Calculated properties

When a nanosheet of WSnS2Se2 (space group Cm) (1L) is calculated with DFT (LDA) (remark: doubtful), the work function φ is 5.86 eV.
We ran DFT-PBEsol on the neutral point defect V_H (5-fold site) in francium magnesium hydride (Fr2MgH4) (space group I4/mmm) (63-atom simulation cell) and found that its M_tot per cell is 1 μB and its largest atomic spin magnetic moment is 0.026 μB.
When the (100) surface of Cu2O (space group Cmcm) (7.4 Å film) is calculated with HSE12s, the electron affinity (EA) is 3.75 eV. As measured, Cu2O (Pn-3m) has an electron affinity of 3.1 eV (approximate value).
When the (010) surface plane of barium gallium germanide (BaGa2Ge2) (space group Cmcm) (10.7 Å thick) is calculated with HSEsol (remark: doubtful: it includes the strain energy of another functional's geometry), the surface energy per unit area is 0.79 J/m².
We ran HISS on the (10-10) surface plane of intermetallic Fe7GaAl4 (space group P-3m1) (7.0 Å thick) (remark: doubtful: it includes the strain energy of another functional's geometry) and found that its surface energy per unit area is 1.84 J/m².
We ran r²SCAN+D3(BJ)-ATM on the point defect Ti_Ir in copper iridium sulfide (CuIrS2) (space group P2_1/m) (1 of 8 replaced) and found that its theoretical largest energy gap near the Fermi level is 0.674 eV and its theoretical electronic gap between occupied and empty levels is 0.264 eV.
When the point defect Sc_Nb in intermetallic NbPt6In (space group P4/mmm) (1 of 4 replaced) is calculated with r²SCAN+SOC, the DOS within ~0.4 eV of EF is 0.405 states/eV per atom.
When the (010) surface plane of gold zinc germanide (Au4ZnGe) (space group Fddd) (6.7 Å thick) is calculated with DFT-HSE06, the DOS within ~0.2 eV of EF is 0.353 states/eV per atom.
When the (100) surface plane of Ca4BiTe2Br (space group I4/mmm) (15.7 Å thick) is calculated with HISS+SOC (remark: doubtful: it includes the strain energy of another functional's geometry), the surface energy per unit area is 0.34 J/m².
When intermetallic Sc4Pd2HgIn (space group C2/m) is calculated with DFT-PBEsol, the a-axis lattice constant is 8.282 Å, the b-axis length is 4.769 Å, the unit cell dimension c is 8.332 Å, the density ρ is 7.580 g/cc, the mean NN distance is 2.873 Å and the avg. distance from Hg to its 8 NNs is 2.912 Å.
We ran DFT (LDA) on the point defect Se_N in copper(I) tetracyanoborate (space group P-43m) (1 of 16 replaced) and found that its M_tot per cell is 1 μB and its largest atomic spin magnetic moment is 0.318 μB.
We ran r²SCAN+D3(BJ) on palladium indium fluoride (PdInF6) (space group C2/m) (remark: doubtful: a missing or small moment may come from starting with too little spin, or none) and found that its DOS within ~0.4 eV of EF is 0.381 states/eV per atom.